Simulation summary

Within ωB97M-V//ωB97X-D3(BJ), the gas-phase abstraction Rh(MeCp)(chd) + F → Rh(cyclo[C(CH2)CHCHCHCH])(chd) + HF (chd: 1,3-cyclohexadiene) is found to have a κ_Eckart (highest TS, 100 °C) of 1, a κ_Eckart (highest TS, 200 °C) of 1, a κ_Eckart (highest TS, 300 °C) of 1 and a κ_Eckart (highest TS, 400 °C) of 1.
Within ωB97M-V//ωB97X-D3(BJ), gas-phase Sn(N(CH3)2)4 + CH3OH → Sn(N(CH3)2)3(CH3O) + HN(CH3)2 is found to have a κ_Eckart (highest TS, 100 °C) of 1, a κ_Eckart (highest TS, 200 °C) of 1, a κ_Eckart (highest TS, 300 °C) of 1 and a κ_Eckart (highest TS, 400 °C) of 1.
the protolytic elimination of CH4 from In(CH3O)(CH3)2 + CH3OH to form In(CH3O)2(CH3) in the gas phase was studied in ωB97M-V//ωB97X-D3(BJ), where its κ_Eckart (highest TS, 100 °C) equals 4.3, its κ_Eckart (highest TS, 200 °C) equals 2.3, its κ_Eckart (highest TS, 300 °C) equals 1.8 and its κ_Eckart (highest TS, 400 °C) equals 1.5.
the bimolecular oxidative-addition reaction between IrCl(CO)3(g) and SiH2Cl2(g) producing IrH(SiHCl2)Cl(CO)3(g) was studied in ωB97M-V//ωB97X-D3(BJ), where its κ_Eckart (highest TS, 100 °C) equals 1, its κ_Eckart (highest TS, 200 °C) equals 1, its κ_Eckart (highest TS, 300 °C) equals 1 and its κ_Eckart (highest TS, 400 °C) equals 1.
Within ωB97M-V//ωB97X-D3(BJ), gas-phase silyl group transfer between RuF5 and SiHCl3 producing Ru(SiCl3)F4 and HF is found to have a κ_Eckart (highest TS, 100 °C) of 4.2, a κ_Eckart (highest TS, 200 °C) of 2.2, a κ_Eckart (highest TS, 300 °C) of 1.7 and a κ_Eckart (highest TS, 400 °C) of 1.5.
the formation of CuH(SiHCl2)(acac) from Cu(acac) and SiH2Cl2 via gas-phase oxidative addition (acac: acetylacetonate) was studied in ωB97M-V//ωB97X-D3(BJ), where its Eckart tunneling enhancement factor at 100 °C for the highest TS of the reaction on the triplet surface equals 1, its Eckart tunneling enhancement factor at 200 °C for the highest TS of the reaction on the triplet surface equals 1, its Eckart tunneling enhancement factor at 300 °C for the highest TS of the reaction on the triplet surface equals 1 and its Eckart tunneling enhancement factor at 400 °C for the highest TS of the reaction on the triplet surface equals 1.
the insertion channel of the gas-phase GeH2 + SiCl(CH3)3 reaction leading to CH3Si(CH3)2GeH2Cl was studied in ωB97M-V//ωB97X-D3(BJ), where its κ_Eckart (highest TS, 100 °C) equals 1, its κ_Eckart (highest TS, 200 °C) equals 1, its κ_Eckart (highest TS, 300 °C) equals 1 and its κ_Eckart (highest TS, 400 °C) equals 1.
the protolytic elimination of H2 from SiHCl2OH + H2O to form SiCl2(OH)2 in the gas phase was studied in ωB97M-V//ωB97X-D3(BJ), where its κ_Eckart (highest TS, 100 °C) equals 4.2, its κ_Eckart (highest TS, 200 °C) equals 2.2, its κ_Eckart (highest TS, 300 °C) equals 1.7 and its κ_Eckart (highest TS, 400 °C) equals 1.4.
Within ωB97M-V//ωB97X-D3(BJ), the gas-phase silylation Sc(Me-amd)Cp2 + SiH4 → Sc(SiH3)Cp2 + HMe-amd (HMe-amd: N,N'-dimethylacetamidine, Me-amd: N,N'-dimethylacetamidinate) is found to have a κ_Eckart (highest TS, 100 °C) of 1, a κ_Eckart (highest TS, 200 °C) of 1, a κ_Eckart (highest TS, 300 °C) of 1 and a κ_Eckart (highest TS, 400 °C) of 1.
the gas-phase protolysis SiH2(N(CH3)2)(OH) + H2O → SiH(N(CH3)2)(OH)2 + H2 was studied in ωB97M-V//ωB97X-D3(BJ), where its κ_Eckart (highest TS, 100 °C) equals 2.6, its κ_Eckart (highest TS, 200 °C) equals 1.7, its κ_Eckart (highest TS, 300 °C) equals 1.4 and its κ_Eckart (highest TS, 400 °C) equals 1.3.
Ir(acac)(cod) + SiH2Cl2 → IrH(SiHCl2)(acac)(cod) (oxidative addition, gas phase) (acac: acetylacetonate, cod: 1,5-cyclooctadiene) was studied in ωB97M-V//ωB97X-D3(BJ), where its κ_Eckart (highest TS, 100 °C) equals 1, its κ_Eckart (highest TS, 200 °C) equals 1, its κ_Eckart (highest TS, 300 °C) equals 1 and its κ_Eckart (highest TS, 400 °C) equals 1.
the gas-phase abstraction Ni(Me-amd)2 + CH3 → Ni(CH3NC(CH3)NCH2)(Me-amd) + CH4 (Me-amd: N,N'-dimethylacetamidinate) was studied in ωB97M-V//ωB97X-D3(BJ), where its κ_Eckart (highest TS, 100 °C) equals 4.1, its κ_Eckart (highest TS, 200 °C) equals 2.3, its κ_Eckart (highest TS, 300 °C) equals 1.8 and its κ_Eckart (highest TS, 400 °C) equals 1.5.
Within ωB97M-V//ωB97X-D3(BJ), the protolytic elimination of HCl from VCl4 + HI to form VCl3I in the gas phase is found to have a κ_Eckart (highest TS, 100 °C) of 1.1, a κ_Eckart (highest TS, 200 °C) of 1.1, a κ_Eckart (highest TS, 300 °C) of 1.1 and a κ_Eckart (highest TS, 400 °C) of 1.
the vapor-phase abstraction reaction of RhH(CO)4 with bromine atoms producing Rh(CO)4 and HBr was studied in ωB97M-V//ωB97X-D3(BJ), where its κ_Eckart (highest TS, 100 °C) equals 1, its κ_Eckart (highest TS, 200 °C) equals 1, its κ_Eckart (highest TS, 300 °C) equals 1 and its κ_Eckart (highest TS, 400 °C) equals 1.
Within ωB97M-V//ωB97X-D3(BJ), the gas-phase oxidative addition Ru(CH2CHCH2)2 + Si2H6 → Ru(CH2CHCH2)2(SiH3)2 is found to have a κ_Eckart (highest TS, 100 °C) of 1, a κ_Eckart (highest TS, 200 °C) of 1, a κ_Eckart (highest TS, 300 °C) of 1 and a κ_Eckart (highest TS, 400 °C) of 1.
Within ωB97M-V//ωB97X-D3(BJ), gas-phase ligand exchange between SnH2(CH3)2 and AlH3 to form SnH3(CH3) and AlH2(CH3) is found to have a κ_Eckart (highest TS, 100 °C) of 1, a κ_Eckart (highest TS, 200 °C) of 1, a κ_Eckart (highest TS, 300 °C) of 1 and a κ_Eckart (highest TS, 400 °C) of 1.